Calculated properties

According to HISS, Os on Hf's site in monoclinic HfO2 (P21/c) (net spin 0 μB at charge -2 and 1 μB at charge -3) (remark: a lower electronic state was found; one charge is never the lowest (negative U); such values missed their lab check) has a relaxation energy (charge -2, from the geometry of charge -3) of 2.35 eV. According to r2SCAN meta-GGA, a W-for-Hf substitution in HZO (HfZrO4) (No. 7) (total magnetic moment 1 μB for q = -5 and 0 μB for q = -6) (remark: one charge is never the lowest (negative U); the same atoms are lower as another defect; an unsure charge correction; one charge would lose its carrier to a band; such values missed their lab check) has a relaxation energy (charge -5, from the geometry of charge -6) of 0.98 eV, a Huang Rhys factor (charge -5, from the geometry of charge -6) of 42, an effective phonon energy (charge -5, along the -5/-6 configuration coordinate) of 18 meV and an effective phonon energy (charge -6, along the -5/-6 configuration coordinate) of 27 meV. At the HSE06 hybrid DFT level, a Bi-vacancy complex in alpha-germanium (total magnetic moment 1 μB for q = 0 and 2 μB for q = -1) (remark: the spin is unsure; depends on the cell's size; such values missed their lab check) shows a relaxation energy (charge 0, from the geometry of charge -1) of 0.01 eV, a Huang Rhys factor (charge 0, from the geometry of charge -1) of 1.0, an effective phonon energy (charge 0, along the 0/-1 configuration coordinate) of 13 meV, a relaxation energy (charge -1, from the geometry of charge 0) of 0.02 eV, a Huang Rhys factor (charge -1, from the geometry of charge 0) of 1.1 and an effective phonon energy (charge -1, along the 0/-1 configuration coordinate) of 14 meV. According to r2SCAN+rVV10 with HSE06 band edges, the P interstitial in monoclinic arsenic triselenide (remark: a lower state may be missing; a charge may not be stable; unreliable, as a larger cell changes the relaxation energy greatly) has a relaxation energy (electron capture at charge 0) of 0.34 eV. According to DD-r2SCAN, the Ge self-interstitial in zinc-blende SiGe (No. 216) (chemically ordered alloy, total spin moment of 1 μ_B in the +1 charge state and 0 μ_B in the 0 charge state, with the +1 state in a metastable geometry) (remark: one charge is never the lowest (negative U); the same atoms are lower as another defect; such values missed their lab check) has a relaxation energy (charge +1, from the geometry of charge 0) of 0.31 eV and a relaxation energy (charge 0, from the geometry of charge +1) of 0.41 eV. At the DD-r2SCAN level, a Sn-for-Zn substitution in zinc-blende ZnS (total magnetic moment 0 μB for q = +2 and 1 μB for q = +1) (remark: such values missed their lab check) shows a relaxation energy (charge +2, from the geometry of charge +1) of 0.74 eV, a Huang Rhys factor (charge +2, from the geometry of charge +1) of 21, an effective phonon energy (charge +2, along the +2/+1 configuration coordinate) of 35 meV, a relaxation energy (charge +1, from the geometry of charge +2) of 0.78 eV, a Huang Rhys factor (charge +1, from the geometry of charge +2) of 24 and an effective phonon energy (charge +1, along the +2/+1 configuration coordinate) of 32 meV. At the DD-r2SCAN level, Y on Al's site in alpha-Al2O3 (R-3c) (net spin 1 μB at charge +1 and 0 μB at charge 0) (remark: such values missed their lab check) shows a relaxation energy (charge +1, from the geometry of charge 0) of 1.45 eV, a Huang Rhys factor (charge +1, from the geometry of charge 0) of 25, an effective phonon energy (charge +1, along the +1/0 configuration coordinate) of 49 meV, a relaxation energy (charge 0, from the geometry of charge +1) of 1.91 eV, a Huang Rhys factor (charge 0, from the geometry of charge +1) of 31 and an effective phonon energy (charge 0, along the +1/0 configuration coordinate) of 55 meV. At the DD-r2SCAN level, an oxygen–zinc divacancy in IGZO (InGaZnO4) (No. 10) (cation-ordered model, O sublattice site surrounded by 2 Ga + 2 Zn at 1.99 Å on average, spin moment 0 μB at charge +2 and 1 μB at charge +1, higher-energy local minimum at charge +1) (remark: one charge is never the lowest (negative U); from an extrapolated curve; such values missed their lab check) shows a relaxation energy (charge +1, from the geometry of charge +2) of 1.12 eV and a Huang Rhys factor (charge +1, from the geometry of charge +2) of 42.